Computed values

We ran DFT-r2SCAN on Cu5Pd6Cr [Cmmm, #65] and found that its total magnetic moment per atom is 0.00 μB/atom.

When HgGeS [Pmmn, #59] is calculated with r2SCAN+rVV10, the S 3p-band center vs. EF (occupied states) is -4.32 eV.

We ran DFT-r2SCAN on AlPtZr [P-62c, #190] and found that its C_abs/V of a small sphere in water (400–700 nm) is 14 μm²/μm³ and its C_abs/V of a small sphere in water (700–1350 nm) is 3.6 μm²/μm³.

When CoSc3 [Pnma, #62] is calculated with DFT-r2SCAN, the V/N is 20.4 Å3/atom.

When Sn2AuPd2 [P3m1, #156] is calculated with DFT-r2SCAN (remark: metallic, and in good metals electrons carry most of the heat), the electronic contribution to the thermal conductivity at 300 K (Wiedemann–Franz law) is 25 W/m-K, the ratio of bulk modulus to shear modulus is 6.58, the longitudinal sound velocity is 3.53 km/s, the shear-wave speed cs is 1.26 km/s, the Debye-averaged speed of sound is 1.43 km/s, the Debye temperature is 158 K and the minimum lattice thermal conductivity κ_min is 0.46 W/m-K.

We ran r2SCAN+rVV10 shifted to the HSE06 gap on In2PbNaBr6 [R3, #146] and found that its zero-frequency electronic refractive index is 2.60, its high-frequency relative permittivity is 6.76, its real part of the complex refractive index at 589 nm is 2.02, its optical birefringence (λ → ∞) is 0.429, its birefringence at 589 nm is 0.183 and its photon energy hν at the 1 per micron onset of direct absorption is 0.78 eV.

When Pt3Ba7 [P63mc, #186] is calculated with DFT-r2SCAN, the heat of formation is -0.60 eV atom⁻¹.

We ran DFT-r2SCAN on TaCoGa5 [P4/mmm] and found that its bulk modulus B is 137 GPa.

When Nd2NCl3 [Pbcn, #60] is calculated with DFT-HSE06 (remark: 4f levels left out), the calculated Eg (direct) is 4.52 eV.

When PuInCdBr6 [P-31c, #163] is calculated with r2SCAN+U, the n(Cd 4d) per atom summed over filled states is 10, the occupied Cd 4d band center relative to the valence band maximum is -8.04 eV, the n(In 5s) per atom summed over filled states is 1.9, the occupied In 5s band center relative to the valence band maximum is -2.19 eV, the n(In 5p) per atom summed over filled states is 0.7 and the n(Pu 6d) per atom summed over filled states is 1.8.

We ran DFT-r2SCAN on Ga3Co4Hf [P4/mmm, #123] and found that its shear elastic modulus is 94.0 GPa, its elastic modulus is 238 GPa, its Poisson ratio (ν) is 0.26, its ρ is 10.2 g/cm^3, its bulk modulus (K) is 168 GPa and its universal anisotropic index is 0.24.

When Ag4Mg3La2 [Cmce, #64] is calculated with DFT-r2SCAN, the avg. Bader vol. (La) is 25.6 Å³, the avg. Bader vol. (Mg) is 8.4 Å³ and the avg. Bader vol. (Ag) is 33.5 Å³.